Q: What does RPBE give for Mo diffusion along the symmetric tilt grain boundary of hcp Ru with boundary plane (11-22) and tilt axis [1-100] (remark: the same calculation in r2SCAN missed its lab check)?
A: The energy of the substitutional Mo above the most stable state of Mo there is 0.00 eV and the energy of the pair of substitutional Mo and a vacancy on Ru sites above the most stable state of Mo there is 2.10 eV.